Q: What does mBEEF give for rhombohedral Zr2ZnN (space group R-3m, #166)?
A: The ΔEf is -1.05 eV/atom.

Q: What does DFT-HSE06 give for thortveitite-type Sc2Ge2O7?
A: The minimum first-shell distance around Ge is 1.721 Å and the maximum distance from Ge to its first-shell neighbors is 1.759 Å.

Q: What does BLYP give for SrYB2O6 (space group R-3) (remark: doubtful: the average over energy may be far from the value at the Fermi level itself, and can even change the other way)?
A: The electronic DOS in a window of about ±0.2 eV centered on the Fermi energy is 0.838 states/eV per atom.

Task: estimate the revM06 result for trigonal ZnGeS2 (space group P3m1, #156) (constrained to the ZnGeSe2 lattice).
Answer: calculated energy band gap 3.41 eV